| Formula | Symmetry | Method | Result |
|---|---|---|---|
| SrRhIrAs2 | I-4m2 | r²SCAN | interband part of Im ε(ω) at a photon energy of 3 eV 11; interband part of Im ε(ω) at a photon energy of 5 eV 6.5 |
| MnCuSb2 | P-3m1 | r²SCAN | absorption cross section per particle volume (C_abs/V) for a small sphere immersed in water, 400 to 700 nm 16 μm²/μm³; absorption cross section per particle volume (C_abs/V) for a small sphere immersed in water, 700 to 1350 nm 3.8 μm²/μm³ |
| BaAsSe3 | P21/c | r²SCAN+rVV10 | stiffness matrix element C11 38.1 GPa; stiffness matrix element C12 22.1 GPa; stiffness matrix element C13 23.0 GPa; stiffness matrix element C22 33.1 GPa; stiffness matrix element C23 23.2 GPa; stiffness matrix element C33 43.0 GPa |
| KAu3SeS | P3m1 | r²SCAN+rVV10 | calculated minimum direct band gap with spin-orbit coupling 1.63 eV |
| 18H-silicon carbide | - | r²SCAN | Si 3p PDOS per atom integrated over occupied states 2.0; C 2p PDOS per atom integrated over occupied states 3.8; normalized first moment of the occupied C 2p projected density of states about the VBM -3.69 eV |
| Sr3Rh2Pd2Sb4 | P-3m1 | r²SCAN+rVV10 | mean atoms-in-molecules (AIM) basin volume for Sr 19.8 Å^3; mean atoms-in-molecules (AIM) basin volume for Rh 24.3 Å^3; mean atoms-in-molecules (AIM) basin volume for Pd 26.3 Å^3; mean atoms-in-molecules (AIM) basin volume for Sb 31.1 Å^3 |
| L21 SmAu2In | - | r²SCAN | D(EF) 0.37 per eV per atom |
| LaCrS3 | Pnma | r²SCAN | net magnetic moment μ 0.00 Bohr magnetons per atom |